DFT results

[HSE] regular C-C bond with added 2 H near the interface of SiO2 on the polar faces of 4H-SiC (model 4), 1.1 Å from the SiO2/4H-SiC(0001) Si-face interface (interface 1), on the 4H-SiC side (remark: one site in one model; a metastable level; this method missed its lab check): transition level above valence band of 4H-SiC (-1/-2) = 2.62 eV
[PBE0-D3(BJ)//ωB97X-D3(BJ)] gas-phase ion-pair formation e⁻ + In(vinyl)3 → In(vinyl)2⁺ + C2H3⁻ + e⁻ (remark: not checked against measurements): thermochemical threshold energy at 0 K = 8.36 eV